DFT results

At the r²SCAN level, Ni₄PdAl₅ (P4/mmm) shows a position of the reflectivity dip of 590 nm and a R at the reflectance dip of 30 %.